Computed values

Cu4Ag3Sn3 [P3m1], on the lattice of Cu4In3Sn3 by LAK (remark: doubtful) => near-Fermi-level density of states (DOS, window half-width ≈ 0.2 eV) 0.363 states/eV per atom
C15 Cr2Nb, at 3 GPa by SCAN => near-Fermi-level density of states (DOS, window half-width ≈ 0.2 eV) 1.040 states/eV per atom
Ga5N4Sb [R3m], +0.5% biaxial strain in the (0001) plane by vdW-DF-cx => near-Fermi-level density of states (DOS, window half-width ≈ 0.2 eV) 0.135 states/eV per atom
Y2CoWO6 [R-3], no spin by r2SCAN-L => near-Fermi-level density of states (DOS, window half-width ≈ 0.2 eV) 0.624 states/eV per atom
NiPdHf2Si4 [Pm] by DFT (LDA) => near-Fermi-level density of states (DOS, window half-width ≈ 0.2 eV) 0.521 states/eV per atom
SnVS2Se2 [Pm], +4.5% biaxial strain in the (100) plane, other dimensions held by DFT (LDA) => near-Fermi-level density of states (DOS, window half-width ≈ 0.2 eV) 0.552 states/eV per atom, spin polarisation of the electronic states near the Fermi level 7.87 %, maximum local spin moment 0.429 μB
MoNbS4 [R3m], at 1.5 GPa by r2SCAN+D3(BJ) (remark: doubtful: the average over energy may be far from the value at the Fermi level itself, and can even change the other way) => near-Fermi-level density of states (DOS, window half-width ≈ 0.2 eV) 0.429 states/eV per atom
AlGa4N2Sb3 [R3m] by AM05 => near-Fermi-level density of states (DOS, window half-width ≈ 0.2 eV) 0.170 states/eV per atom